* clean NiAl(110), surface Ni atom (bonded to H, 6 Al and 4 Ni, and to Si of the adsorbate; level with the adsorbate-free surface's top heavy atom; one of 2 alike) beside intact adsorbed SiH2(NMe2)2, adsorption density 1.08 nm⁻²: r²SCAN+rVV10 Ni-H bond distance 1.55 Å, shortest Ni-Al bond distance 2.50 Å, max. Ni-Al bond distance 2.62 Å, d_min(Ni–Ni) 2.85 Å, Ni-Ni bond length (max) 2.90 Å, distance from surface Ni to the bonded Si atom of the adsorbate 2.27 Å